optPBE-vdW gives orthorhombic Ag2SnSSe2 [Cmc2_1, no. 36] an incompressibility of 40 GPa.